Computed values

[r2SCAN shifted to the HSE06 gap] Li2CaSiS4 (I-42m): RI at 589 nm (polarization ⊥ c) = 2.22, index of refraction for c-polarized light (589 nm) = 2.20
[r2SCAN shifted to the HSE06 gap] Na5CuAs2 (P63/mmc): RI at 589 nm (polarization ⊥ c) = 2.82, index of refraction for c-polarized light (589 nm) = 4.27
[r2SCAN+rVV10 shifted to the HSE06 gap] C10H8Br4N2Pt (Pc): refractive index at 589 nm nearly normal to the bc plane = 2.13, refractive index at 589 nm at 8° to the c axis = 2.18, refractive index n_b at 589 nm = 2.21
[r2SCAN shifted to the HSE06 gap] SrCuAs (P63/mmc): RI at 589 nm (polarization ⊥ c) = 4.63, index of refraction for c-polarized light (589 nm) = 3.80
[r2SCAN shifted to the HSE06 gap] LiTlPtF6 (P-31c): RI at 589 nm (polarization ⊥ c) = 1.70, index of refraction for c-polarized light (589 nm) = 1.72
[r2SCAN shifted to the HSE06 gap] diaspore-type gallium oxide hydroxide: refractive index along the a axis at 589 nm = 1.82, refractive index n_b at 589 nm = 1.82, index of refraction for c-polarized light (589 nm) = 1.83; vs measured: refractive index = 1.827 (at 589 nm)
[r2SCAN shifted to the HSE06 gap] CdSO4 (Cmcm): refractive index along the a axis at 589 nm = 1.67, refractive index n_b at 589 nm = 1.67, index of refraction for c-polarized light (589 nm) = 1.70
[r2SCAN+rVV10 shifted to the HSE06 gap] SrPuCl6 (R-3): RI at 589 nm (polarization ⊥ c) = 1.81, index of refraction for c-polarized light (589 nm) = 1.86
[r2SCAN shifted to the HSE06 gap] AgC4PN4F2 (Pbcm): refractive index along the a axis at 589 nm = 1.59, refractive index n_b at 589 nm = 1.67, index of refraction for c-polarized light (589 nm) = 1.60
[r2SCAN+rVV10 shifted to the HSE06 gap] C16H20O (P-1): refractive index for 589 nm light polarised at an angle of 13° to the b-axis = 1.61, index of refraction at 38° to the a-axis for a wavelength of 589 nm = 1.77, refractive index at 589 nm at 21° to the c axis = 1.85
[r2SCAN shifted to the HSE06 gap] Cs4V2O7 (C2/m): refractive index at 589 nm at 42° to the c axis = 1.77, refractive index n_b at 589 nm = 1.85, index of refraction at 28° to the a-axis for a wavelength of 589 nm = 1.86
[r2SCAN+rVV10 shifted to the HSE06 gap] RbCeSe2 (R-3m): RI at 589 nm (polarization ⊥ c) = 2.15, index of refraction for c-polarized light (589 nm) = 2.04
[r2SCAN shifted to the HSE06 gap] Sr-hardystonite (distrontium zinc disilicate): RI at 589 nm (polarization ⊥ c) = 1.66, index of refraction for c-polarized light (589 nm) = 1.67
[r2SCAN shifted to the HSE06 gap] ErYO2(CN2) (P3m1): RI at 589 nm (polarization ⊥ c) = 1.85, index of refraction for c-polarized light (589 nm) = 2.21
[r2SCAN+rVV10 shifted to the HSE06 gap] C19H16O (Cc): refractive index at 589 nm for light polarized nearly perpendicular to the ab plane = 1.68, refractive index n_b at 589 nm = 2.04, index of refraction at 4° to the a-axis for a wavelength of 589 nm = 2.16
[r2SCAN+rVV10 shifted to the HSE06 gap] Ba3V2S8 (R-3m): RI at 589 nm (polarization ⊥ c) = 3.07, index of refraction for c-polarized light (589 nm) = 2.93
[r2SCAN+rVV10 shifted to the HSE06 gap] CaH2At2 (C2/m): refractive index at 589 nm at 13° to the c axis = 1.95, refractive index n_b at 589 nm = 2.00, index of refraction at 13° to the a-axis for a wavelength of 589 nm = 2.02
[r2SCAN+rVV10 shifted to the HSE06 gap] K2Sc2PuS6 (C2/m): n(589 nm, E ⊥ ab) = 2.16, index of refraction at 30° to the a-axis for a wavelength of 589 nm = 2.52, refractive index for 589 nm light polarised at an angle of 30° to the b-axis = 2.74
[r2SCAN shifted to the HSE06 gap] Rb2K3IO6 (C2/m): index of refraction at 8° to the a-axis for a wavelength of 589 nm = 1.70, refractive index n_b at 589 nm = 1.71, refractive index at 589 nm for light polarized nearly perpendicular to the ab plane = 1.72
[r2SCAN+rVV10 shifted to the HSE06 gap] FrTaCl6 (C2/c): refractive index at 589 nm for light polarized nearly perpendicular to the ab plane = 1.99, refractive index n_b at 589 nm = 2.00, index of refraction at 8° to the a-axis for a wavelength of 589 nm = 2.00
[r2SCAN+rVV10 shifted to the HSE06 gap] C10H24Cl4CuN4S2 (P-1): refractive index at 589 nm at 35° to the c axis = 1.60, index of refraction at 28° to the a-axis for a wavelength of 589 nm = 1.77, refractive index for 589 nm light polarised at an angle of 40° to the b-axis = 1.82
[r2SCAN shifted to the HSE06 gap] CsS2IO8 (C2/m): refractive index at 589 nm nearly normal to the bc plane = 1.54, refractive index n_b at 589 nm = 1.84, refractive index at 589 nm at 6° to the c axis = 1.86
[r2SCAN+U shifted to the HSE06 gap] Rb3WF6 (P4/mnc): RI at 589 nm (polarization ⊥ c) = 1.51, index of refraction for c-polarized light (589 nm) = 1.52
[r2SCAN+rVV10 shifted to the HSE06 gap] C16H14N2O3S2 (P-1): index of refraction at 29° to the a-axis for a wavelength of 589 nm = 1.72, refractive index at 589 nm at 42° to the c axis = 1.87, refractive index for 589 nm light polarised at an angle of 46° to the b-axis = 2.11